First-principles data

With r2SCAN+rVV10, we obtain for the band of the umbrella of GeH3 bonded to Ge (one mode per cell) at the reacting site after the step GeH4(g) → GeH3* + H* (at neighbouring atoms of two dimers in one row (bare Si and bare Ge)) on clean Si(001)-2×1 (2.4 nm² cell) (remark: the product may have lower forms) a harmonic wavenumber of 763 cm-1 and a harmonic wavenumber with D in place of H of 548 cm-1.